Calculated properties

Calculations on CuAu-ordered CuInS₂ (P4̄m2) ((001)-plane biaxial strain: +1%, cell clamped out of plane) with DFT-PBEsol yield a lowest ω_opt(Γ) (< 0 if imaginary) of 67.45 cm⁻¹.
With HSE12s, we obtain for monoclinic BaGeAs₂O₈ (C2/m) ((001) biaxial strain, ε = -1%) a theoretical direct gap E_g,dir of 5.674 eV.
Calculations on trigonal Pt₄Se₇S (P3m1) with rVV10 yield a compression modulus of 53 GPa.
Calculations on monoclinic AsS₂ (C2/m) with rVV10 (remark: without LO-TO splitting) yield a maximum zone-center phonon frequency (no LO-TO splitting) of 440 cm⁻¹.
With DFT-PBEsol, we obtain for monoclinic LiCuGa₂Se₂S₂ (C2) ((010) biaxial strain, ε = +1.2%) a total energy per atom referenced to zero strain of 1.255 meV atom⁻¹ and a mean biaxial stress (tension positive) of 0.811 GPa.
Calculations on orthorhombic AgGaSTe (I2₁2₁2₁) with DFT-PBEsol yield a ΔH_f of -0.34 eV per atom.
Calculations on ZrAg5 (P-62m) with PET-OMAD-S (machine-learned potential) (remark: without LO-TO splitting) yield a maximum zone-center phonon frequency (no LO-TO splitting) of 188 cm⁻¹.
With PET-OMat-S (machine-learned potential), we obtain for rhombohedral ZrTiNSe (R3m) a volume per atom of 14.7 Å3/atom.